First-principles data

| compound | symmetry | case | theory | remark | result |
|---|---|---|---|---|---|
| GaN/SiO$_2$ heterostructure formed on the polar surfaces of GaN | - | O atom (bonded to 2 Si at 1.63 to 1.65 Å with an angle of 140°; 3.2 Å from the defect's centre; 2.3 Å into the amorphous SiO2 from the interface at the Ga face (0001) of GaN) at an O vacancy (charge 0; 4.4 Å into the amorphous SiO2 from the interface at the Ga face (0001) of GaN) in a stack | PBEsol ΔSCF on HSE06 geometries | atoms' shifts narrowly missed their lab check; one small model of the interface | defect-induced shift in the O 1s binding energy of the same atom -0.01 eV; O 1s binding-energy shift excluding final-state screening, vs. the same atom with no defect 0.02 eV; O 1s chemical shift due to final-state effects, relative to the same atom in the defect-free system -0.03 eV |
| oxygen vacancy with incorporated nitrogen near the interface between amorphous Al$_2$O$_3$ and the amorphous SiO$_2$ beneath it | - | in the amorphous Al$_2$O$_3$, 1.2 Å away from interface 1 | TASK | one site in one model; the same calculation in HSE06 missed its lab check | E$_t$ − E$_v$ (0/-1), a-Al$_2$O$_3$ 1.52 eV |
| an isolated pair of neutral Ru and Ba atoms | - | lowest electronic state found, relative to the separate atoms | scalar-relativistic ωB97M-V | not checked against measurements | interaction energy at a separation of 1.4 Å 38.14 eV; interaction energy at a separation of 1.5 Å 22.28 eV; interaction energy at a separation of 1.6 Å 12.20 eV; interaction energy at a separation of 1.8 Å 2.042 eV; interaction energy at a separation of 2 Å -1.260 eV; interaction energy at a separation of 2.2 Å -1.908 eV |
| process Al(Me-amd)(CH$_3$)$_2$_ad → Al(Me-amd)(CH$_3$)_ad + CH$_3$_ad on the Al/Sc-terminated Al$_3$Sc(111) slab | - | Me-amd: N,N'-dimethylacetamidinate | rev-vdW-DF2 | this method puts whole depositions too far uphill | ΔE of reaction with adsorbates at infinite separation -0.21 eV |
| an isolated pair of neutral N and Sc atoms | - | lowest electronic state found, head-on collision, by centre-of-mass energy | scalar-relativistic CCSD(T) | not checked against measurements | turning-point distance for a collision energy of 1 eV 1.282 angstrom; turning-point distance for a collision energy of 3 eV 1.224 angstrom; turning-point distance for a collision energy of 10 eV 1.096 angstrom; turning-point distance for a collision energy of 100 eV 0.731 angstrom; turning-point distance for a collision energy of 1000 eV 0.3416 angstrom; turning-point distance for a collision energy of 3000 eV 0.209 angstrom |
| isolated Zr atom on a suspended pristine 1T-PtS$_2$ monolayer | - | - | rev-vdW-DF2 on r²SCAN+rVV10 geometries | not checked against measurements; a trap on the path costs more to leave | penetration barrier through the sheet from the landing site 0.60 eV |
| RuCl2(CO)3 adsorbed on Ru/Si-terminated CsCl-type RuSi(110) | - | - | detailed balance with unit sticking on r²SCAN+rVV10//rev-vdW-DF2 | the same calculation in rev-vdW-DF2 missed its lab check on binding energies | log10(k$_{des}$/s⁻¹) at 200 °C -17.0; log10(k$_{des}$/s⁻¹) at 300 °C -10.8; log10(k$_{des}$/s⁻¹) at 400 °C -6.6 |
| adsorbate-free Si(100) with buckled Si-Si dimers in a p(2×2) arrangement | - | O atom (bonded to N) of intact adsorbed N2O, adsorbed at an areal density of 0.85/nm² | r²SCAN on r²SCAN+rVV10 geometries | at best metastable, as a reacted form is lower | net Bader charge of the oxygen atom in the ground state -0.49 e |
| fluorine interstitial defect in amorphous In-Ga-Zn oxide of metal composition In:Ga:Zn = 2:1:2 | - | at a site where it rests at charge -1 as a fluoride ion, with F bonded to Ga at 2.09 Å, Zn at 2.10 Å, In at 2.35 Å, Fermi level at the conduction band minimum, against ½F2 | HSE06 | a learned potential made the glass; not checked against measurements; one site in one model | defect formation energy, q = -1 -2.69 eV |
| Te–W pair (neutral atoms, isolated) | - | spin-polarized (unrestricted), lowest state found | scalar-relativistic ωB97M-V | unlike r2SCAN's | net unpaired electron count at an internuclear distance of 0.45 Å 2; net unpaired electron count at an internuclear distance of 1.6 Å 2; net unpaired electron count at an internuclear distance of 1.8 Å 2; net unpaired electron count at an internuclear distance of 2 Å 2; net unpaired electron count at an internuclear distance of 2.2 Å 2 |
| free-standing (101) slab of polar orthorhombic (Pca21) HfO$_2$ with 8 cation layers | - | polar axis ∥ c, H$_2$O adsorbed on both sides (1 per side per 36 Å² cell), the positive side losing 1 H⁺ per cell to the negative side | r²SCAN+rVV10 | not checked against measurements | effective coordination number (ECoN) of cation layer 1 from the positive polar face 5.3; effective coordination number (ECoN) of cation layer 2 from the positive polar face 6.8; effective coordination number (ECoN) of cation layer 3 from the positive polar face 6.8; effective coordination number (ECoN) of cation layer 4 from the positive polar face 6.7; effective coordination number (ECoN) of cation layer 5 from the positive polar face 6.8; effective coordination number (ECoN) of cation layer 6 from the positive polar face 6.8 |
| decomposition of chemisorbed or physisorbed SiClN(CH$_3$)$_2$ to surface-bound SiN(CH$_3$)$_2$ and Cl on Ni/Si-terminated NiSi(111) | - | - | rev-vdW-DF2 | not checked against measurements; the surface itself rearranges | ΔE of reaction with adsorbates at infinite separation -0.33 eV |
| Ru(0001) with 1 ML of H in fcc sites | - | C atom (bonded to 2 N, and to Ru of the surface) of intact adsorbed 1,3-dimethylimidazol-2-ylidene, adsorbed at an areal density of 0.99/nm² | r²SCAN+rVV10 | at best metastable, as a reacted form is lower | interatomic distance between bonded C and N atoms 1.38 angstrom; C–Ru bond length to the surface 2.06 angstrom; z coordinate relative to the highest non-hydrogen atom of the slab without adsorbate 2.7 angstrom |
| the gas-phase reaction SiH(NMe2)3 → Si(NMe2)2 + HNMe2 | - | - | transition-state theory on ωB97M-V//PBE0-D3(BJ) | not checked against measurements | base-10 logarithm of the high-pressure limiting rate constant (in s⁻¹) at 200 °C -19.7; base-10 logarithm of the high-pressure limiting rate constant (in s⁻¹) at 300 °C -13.8; base-10 logarithm of the high-pressure limiting rate constant (in s⁻¹) at 400 °C -9.7 |
| a-Si$_3$N$_4$ surface bearing 4.3 NH$_2$ groups and 4.3 NH groups per nm² | - | tetrakis(dimethylamido)hafnium adsorbed on a full inhibitor layer of methanesulfonic acid (bound by MeSO3H + NH2* → CH3SO3* + NH3; 3.4 per nm²), 1.16 nm² surface unit cell, gas-phase pressure of 10 Pa | transition-state theory on ωB97M-V//r²SCAN+rVV10 | not checked against measurements; one patch of a glass that a learned potential made; the slab has a lower form; with estimated vibrations | log10 of the equilibrium fractional coverage of the molecular (non-dissociated) precursor state at 250 °C, ignoring its reactions -10.9 |
| Ta(CO)$_3$* + CO* formation from Ta(CO)$_4$* on the (10$\bar{1}$1) plane of ε-TaN with a terminating N layer | - | - | r²SCAN+rVV10//rev-vdW-DF2 | this method puts whole depositions too far uphill | ΔE of reaction with adsorbates at infinite separation -0.73 eV |
| polar orthorhombic (Pca21) HfO2 with Be on 3.12% of the cation sites and compensating vacancies on 1.56% of the O sites | - | stress-free, one quasi-random Hf31BeO63 cell | r²SCAN+rVV10 | not checked against measurements | lattice parameter a 5.232 angstrom; unit-cell edge b 5.032 angstrom; unit-cell dimension along the c axis 5.033 angstrom |
| the aqueous equilibrium [Cd(NO3)(H2O)5]⁺ + NO3⁻ ⇌ [Cd(NO3)2(H2O)4] + H2O | - | ligand, in any protonation state: nitrate | ωB97M-V/SMD//B3LYP-D4 with 12 explicit outer waters | this method missed its lab check; the method's mean absolute error on like measurements is 1.8 log units | log stability constant (log₁₀ K) at 25 °C 0.9; standard Gibbs energy of reaction (Δ$_r$G°) at 25 °C -5.0 kJ/mol |
| interstitial hydrogen near the interfaces of a Hf$_{0.5}$Zr$_{0.5}$O$_2$/SiO$_2$ bilayer dielectric on Si(001) | - | 2.8 Å into the amorphous SiO2 from interface 3, the second interface of SiO2 with Hf0.5Zr0.5O2, bonded to 1 O at charge +1, bonded to 1 Si at charge -1 | TASK | one site in one model; includes a wider rearrangement of the stack; the same calculation in HSE06 missed its lab check | defect level (+1/-1) above E$_V$ of silicon 0.31 eV |
| gas-phase reaction SiCl3(CH2CH2CH3) + cyclo[NHSiH2NHSiH2] → SiCl2(CH2CH2CH3)(cyclo[NSiH2NHSiH2]) + HCl | - | second reactant: a molecular model of a silazane ring of two Si; surface modeled: silicon nitride | ωB97X-D3(BJ) | - | length of the newly formed Si–N bond in the first product 1.68 angstrom; Mayer bond index for the Si-N bond formed in the first product 1.22; Hirshfeld partial charge on Si at the reaction center of the first product 0.41 e; length of the new hydrogen–chlorine bond in the second reaction product 1.28 angstrom; Mayer's bond order for the new hydrogen-chlorine bond in the second-listed product 0.99 |
| AlTi$_2$N | P6$_3$/mmc, #194 | vacancy-assisted ruthenium migration, substitutional on the Al site, paired with V_Al | optB86b-vdW on r²SCAN geometries | not checked against measurements | solute–vacancy binding enthalpy at 0 K (positive when the pair is bound) 0.00 eV |
| amorphous Al$_2$O$_3$ surface with an OH density of 7.2 nm⁻² | - | reaction O-H* + MoCp2H2 → O-MoH2(C5H5)* + CpH (MoCp2H2 = bis(cyclopentadienyl)dihydridomolybdenum) at a full inhibitor layer of acetic acid (bound by AcOH + OH* → C2H3O2* + H2O; 5.4 per nm²), less one molecule per cell,, 1.11 nm² surface unit cell, gas-phase pressure of 10 Pa | transition-state theory on r²SCAN+rVV10 | not checked against measurements; a higher saddle may lie on the way; an unconfirmed saddle; one patch of a glass that a learned potential made; the reference layer relaxed to a lower form; the separated products may be too high; the slab has a lower form; with estimated vibrations | log10 of the net rate per site in s⁻¹ at 150 °C, ignoring competing reactions -38.1; log10 of the net rate per site in s⁻¹ at 250 °C, ignoring competing reactions -31.0; log10 of the net rate per site in s⁻¹ at 350 °C, ignoring competing reactions -26.1 |
| reaction TiCp2* → Ti(Cp)* + (Cp)* on Si-terminated C54-TiSi2(111) | - | - | rev-vdW-DF2 | DFT didn't follow the whole path | d$_{TS}$(Ti-C), breaking bond 2.38 angstrom; magnitude of the imaginary vibrational wavenumber at the saddle point, slab kept rigid 34 cm-1; q$_{Bader}$(ads) at the TS 0.42 e; change in forward activation energy on including zero-point energy -0.05 eV |
| atomic Cl adsorbed on bare Mo(110) | - | coverage 0.89 per nm² | r²SCAN+rVV10 | - | adsorbate charge state from Bader charge analysis (net charge, electron gain negative) -0.65 e; change in surface work function due to the adsorbate -0.07 eV; modulus of the adsorbate's Hirshfeld-projected spin magnetic moment 0.00 Bohr magnetons |